DFT results

W5MoSi2 [P-4m2]
functional: PBEsol
lowest zone-centre optic mode frequency (negative when imaginary): 110.3 cm-1
phonon-limited in-plane resistivity ρab at 300 K: 13.56 μΩ-cm
ρph(300 K) along c: 14.16 μΩ-cm
electron-phonon coupling strength λ: 0.430
electron MFP at 300 K: 7.493 nm

sodium bismuth hafnium oxide NaBiHf2O6 [#44], -2% uniaxial strain along [001]
functional: HSE06
lowest zone-centre optic mode frequency (negative when imaginary): 32.48 cm-1

MgZn3S3Te [#156]
functional: PBEsol
lowest zone-centre optic mode frequency (negative when imaginary): 31.63 cm-1
κl,avg (300 K): 5.644 W/mK
basal-plane (⊥ c) lattice thermal conductivity at T = 300 K: 6.773 W/mK
c-axis phonon thermal conductivity κph at T = 300 K: 3.387 W/mK
κl,avg (300 K, no isotope scattering): 5.830 W/mK

CrB-type zirconium monosilicide, +1.2% uniaxial strain along [010]
functional: HSE06
lowest zone-centre optic mode frequency (negative when imaginary): 160.8 cm-1

Sc3In2GaN6 [Amm2]
functional: PBEsol
lowest zone-centre optic mode frequency (negative when imaginary): -67.09 cm-1

SrCa3S4 [Cmmm]
functional: PBEsol
lowest zone-centre optic mode frequency (negative when imaginary): 105.9 cm-1
⟨ε∞⟩: 5.128
orientationally averaged refractive index in the long-wavelength limit: 2.264

PbBi2SnO6 [R3]
functional: MACE-MPA-0+D3(BJ) (machine-learned potential)
lowest zone-centre optic mode frequency (negative when imaginary): 75.01 cm-1

intermetallic TaTiPd2 [#99]
functional: PBEsol
lowest zone-centre optic mode frequency (negative when imaginary): 132.9 cm-1

intermetallic LiRh2Al [#225]
functional: optB86b-vdW
lowest zone-centre optic mode frequency (negative when imaginary): 169.4 cm-1

dicalcium plumbide [#225]
functional: HSE06
lowest zone-centre optic mode frequency (negative when imaginary): 128.6 cm-1

Hf2TiC3 [I4/mmm]
functional: PBEsol
lowest zone-centre optic mode frequency (negative when imaginary): 136.8 cm-1
phonon-limited in-plane resistivity ρab at 300 K: 20.27 μΩ-cm
ρph(300 K) along c: 18.55 μΩ-cm
electron-phonon coupling strength λ: 0.208
electron MFP at 300 K: 17.57 nm

intermetallic CrNi4 [#87], on the lattice of MoNi4
functional: HSE06
lowest zone-centre optic mode frequency (negative when imaginary): 137.5 cm-1

Si11C [#156]
functional: GFN1-xTB (tight binding)
lowest zone-centre optic mode frequency (negative when imaginary): -58.69 cm-1

WZrS2Se2 [#156], +1.6% biaxial strain in the (0001) plane, other dimensions held
functional: r2SCAN+rVV10
lowest zone-centre optic mode frequency (negative when imaginary): 20.27 cm-1

Mg2SeTe [#122]
functional: PET-OMAD-S (machine-learned potential)
lowest zone-centre optic mode frequency (negative when imaginary): 50.95 cm-1

barium silver arsenide Ba2AgAs [#225]
functional: PBEsol
lowest zone-centre optic mode frequency (negative when imaginary): 71.68 cm-1
ne − no: 0.000